## Lu2Au (#62)
DFT-r2SCAN results
mean Bader basin volume V_Bader of Lu: 17.5 Å3
mean Bader basin volume V_Bader of Au: 37.6 Å3

## MgPd4Te (#38)
DFT-r2SCAN results
mean Bader basin volume V_Bader of Mg: 5.6 Å3
mean Bader basin volume V_Bader of Pd: 18.1 Å3
mean Bader basin volume V_Bader of Te: 20.4 Å3

## 1T-lithium titanium disulfide (#164)
DFT-r2SCAN results
stiffness coefficient c11: 139 GPa
stiffness coefficient c12: 20.4 GPa
stiffness coefficient c13: 26.4 GPa
stiffness coefficient c33: 120 GPa
stiffness coefficient c44: 37.5 GPa
stiffness coefficient c14: 4.3 GPa

## La2Cu3Zn5 (#115)
DFT-r2SCAN results
La 5d partial density of states at the Fermi level per eV per La atom: 1.55
La 4f partial density of states at the Fermi level per eV per La atom: 0.14
Cu 3d partial density of states at the Fermi level per eV per Cu atom: 0.096
Zn 3d partial density of states at the Fermi level per eV per Zn atom: 0.011

## MgZr4In (Cmmm)
DFT-r2SCAN results
imaginary dielectric function ε_2 (interband only) at 0.5 eV: 69
imaginary dielectric function ε_2 (interband only) at 0.75 eV: 38
imaginary dielectric function ε_2 (interband only) at 1 eV: 32
imaginary dielectric function ε_2 (interband only) at 1.25 eV: 32
imaginary dielectric function ε_2 (interband only) at 1.5 eV: 30
imaginary dielectric function ε_2 (interband only) at 2 eV: 22

## Sr2La6Cu3IrO16 (#12)
DFT-r2SCAN results
net spin moment: 0.1 μ_B/atom

## Na3MnNp2Te6 (#12)
r²SCAN+rVV10 results
ρλ along the worst axis: 714 ×10⁻¹⁶ Ω m²
transport spin polarization P_t: 100 %

## Rb2SnP2 (#72)
r²SCAN+rVV10 results
formation energy: -0.5 eV/atom

## Fe2Pd3Cu3 (#71)
DFT-r2SCAN results
N(E_F): 0.51 per eV per atom

## C5H13NO (#19)
r²SCAN + SOC results
valence-band spin splitting Δ_v: 1 meV
conduction band spin-splitting energy: 0.00 meV

## RuO2 (C2/m)
DFT-r2SCAN results
net spin moment: 0.0 μ_B/atom

## Ca2InF7 (#14)
DFT-HSE06 results
calculated E_gap: 7.6 eV

## Au3Sn2Bi (#11)
DFT-r2SCAN results
ω_p: 6.32 eV
Fermi-surface rms average of v_F: 9.20 ×10⁵ m/s
ρ_0 × λ: 12.0 ×10⁻¹⁶ Ω m²
min. plasma freq.: 5.86 eV
maximum Drude plasma frequency: 6.62 eV
product of bulk resistivity and mean free path (ρ_0λ) along the optimal axis: 10.9 ×10⁻¹⁶ Ω m²

## KReF8 (P4/nmm)
r²SCAN shifted to the HSE06 gap results
ordinary index n_o at 589 nm (E ⊥ c): 1.74
refractive index along the c axis at 589 nm: 1.69

## KTlNpCl6 (#163)
r²SCAN+rVV10 results
conduction-band effective mass: 28.00 m0

## Rb2Ag2HfSe4 (C222)
r²SCAN+rVV10 shifted to the HSE06 gap results
refractive index n (λ → ∞): 2.27
high-frequency relative permittivity: 5.14
n at 589 nm: 2.41
Δn(λ → ∞): 0.021
Δn at 589 nm: 0.016
Abbe no.: 11